Computed values

- α-cristobalite SiO2(101) with 4.9 single silanols per nm², band of the bend of OH bonded to Si (mixed with the Si-O stretch of OH bonded to Si; motion of the slab's own bonds; the 3rd highest in wavenumber of 3 such; 2 modes per cell) at the reacting site before the step Zr-O-H* + HfCl4 → Zr-O-HfCl3* + HCl (earlier: ZrCl4 binds at O-H and loses Cl as HCl, then H2O replaces the grafted group's Cl with OH, releasing HCl (three times)), 1.6 nm² cell: r²SCAN+rVV10 (remark: such values missed their lab check in r2SCAN+rVV10) lowest harmonic frequency in the band 874 cm⁻¹, highest harmonic normal-mode frequency within the band 902 cm⁻¹, ν̃_harm (E ⊥ surface) 901 cm⁻¹, harmonic frequency ω as probed by a surface-parallel IR field 878 cm⁻¹
- β-Si₃N₄(0001) with 6.0 NH₂/nm² and 6.0 NH/nm², band of the umbrella of CH3 bonded to N (2 modes per cell) at the reacting site after the step N-H* + Mo(NtBu)2(NMe2)2 → N-Mo(NtBu)2(NMe2)* + HNMe2, A_cell = 1.5 nm²: r²SCAN+rVV10 (remark: such values missed their lab check in r2SCAN+rVV10; the product may have lower forms) lowest harmonic frequency in the band 1417 cm⁻¹, highest harmonic normal-mode frequency within the band 1441 cm⁻¹
- H/Si(100)-(2×1) at 1 ML coverage (one H on each dimerized Si), band of the bend of SiH bonded to three Si (10 modes per cell) at the reacting site before the step Si-H* + MoOCl4 → Si-MoOCl3* + HCl, A_cell = 1.2 nm²: r²SCAN+rVV10 lowest harmonic frequency in the band 599 cm⁻¹, highest harmonic normal-mode frequency within the band 634 cm⁻¹